Calculated properties

| compound | system | method | remark | relative energy with respect to the ferroelectric Pca2_1 phase [meV per formula unit] |
|---|---|---|---|---|
| P42/nmc tetragonal Hf0.75Zr0.25O2 containing 6.25% silicon on the metal sites | cell and ions relaxed to zero stress, single Hf23Zr7Si2O64 SQS cell | HSE06 on r2SCAN+rVV10 geometries | the same calculation in r2SCAN+rVV10 missed its lab check; the tetragonal cell is distorted, and is tetragonal only on average | -19.4 |
| monoclinic HfO2, space group P21/c, doped with thulium (12.5% of cation sites) and containing 3.12% compensating oxygen vacancies | cell and ions relaxed to zero stress, single Hf28Tm4O62 SQS cell | r2SCAN+rVV10 | not checked against measurements | -21.4 |
| monoclinic (P21/c) ZrO2 with La on 3.12% of the cation sites and H on 1.56% of the anion sites | stress-free, one quasi-random Zr31LaO63H cell | GGA-PBEsol | not checked against measurements | -38.9 |